First-principles data

PET-OMAD-S (machine-learned potential) run on Hf3InN [Pm-3m] (remark: without LO-TO splitting) finished: highest Γ-point phonon frequency = 546 1/cm